Calculated properties

r²SCAN+SOC gives Ac2Ta2O7Cl2 (space group C2/m) a valence-band spin splitting of 0.00 meV, a valence-band linear Rashba/Dresselhaus spin-splitting coefficient of 0.00 eV Å, a spin-orbit-induced spin splitting in the conduction band of 0.00 meV and a spin-splitting parameter α of the conduction band of 0.00 eV Å. r²SCAN+SOC gives rhombohedral B4C (space group R-3m) a valence-band spin splitting of 0.00 meV, a valence-band linear Rashba/Dresselhaus spin-splitting coefficient of 0.00 eV Å, a spin-orbit-induced spin splitting in the conduction band of 0.00 meV and a spin-splitting parameter α of the conduction band of 0.00 eV Å. r²SCAN+SOC gives Ca6N3H2I (space group P-3m1) a valence-band spin splitting of 0.00 meV, a valence-band linear Rashba/Dresselhaus spin-splitting coefficient of 0.00 eV Å, a spin-orbit-induced spin splitting in the conduction band of 0.00 meV and a spin-splitting parameter α of the conduction band of 0.00 eV Å. r²SCAN+SOC gives BaCaSi (space group Pnma) a valence-band spin splitting of 0.00 meV, a valence-band linear Rashba/Dresselhaus spin-splitting coefficient of 0.00 eV Å, a spin-orbit-induced spin splitting in the conduction band of 0.00 meV and a spin-splitting parameter α of the conduction band of 0.00 eV Å. r²SCAN+SOC predicts that Ag5BiF8 (space group I-4) has a valence-band spin splitting of 13 meV and a spin-orbit-induced spin splitting in the conduction band of 0.00 meV. r²SCAN+SOC gives Na4SnO4 (space group Cmcm) a valence-band spin splitting of 0.00 meV, a valence-band linear Rashba/Dresselhaus spin-splitting coefficient of 0.00 eV Å, a spin-orbit-induced spin splitting in the conduction band of 0.00 meV and a spin-splitting parameter α of the conduction band of 0.00 eV Å. r²SCAN+SOC gives NaClO4·2H2O (space group P-1) a valence-band spin splitting of 0.00 meV, a valence-band linear Rashba/Dresselhaus spin-splitting coefficient of 0.00 eV Å, a spin-orbit-induced spin splitting in the conduction band of 0.00 meV and a spin-splitting parameter α of the conduction band of 0.00 eV Å. r²SCAN+SOC predicts that C15H10N2O (space group P-1) has a valence-band spin splitting of 0.00 meV, a valence-band linear Rashba/Dresselhaus spin-splitting coefficient of 0.00 eV Å, a spin-orbit-induced spin splitting in the conduction band of 0.00 meV and a spin-splitting parameter α of the conduction band of 0.00 eV Å. r²SCAN+SOC gives CsCdAlCl6 (space group P312) a valence-band spin splitting of 6 meV and a spin-orbit-induced spin splitting in the conduction band of 0.00 meV. r²SCAN+SOC gives RbKPtSe2 (space group Imm2) a valence-band spin splitting of 0.00 meV, a valence-band linear Rashba/Dresselhaus spin-splitting coefficient of 0.09 eV Å and a spin-orbit-induced spin splitting in the conduction band of 7 meV. r²SCAN+SOC predicts that SrCu2Se2 (space group Fddd) has a valence-band spin splitting of 0.00 meV, a valence-band linear Rashba/Dresselhaus spin-splitting coefficient of 0.00 eV Å, a spin-orbit-induced spin splitting in the conduction band of 0.00 meV and a spin-splitting parameter α of the conduction band of 0.00 eV Å. r²SCAN+SOC predicts that LiInSn2Cl6 (space group R3) has a valence-band spin splitting of 0.00 meV, a valence-band linear Rashba/Dresselhaus spin-splitting coefficient of 0.08 eV Å, a spin-orbit-induced spin splitting in the conduction band of 300 meV and a spin-splitting parameter α of the conduction band of 1.1 eV Å.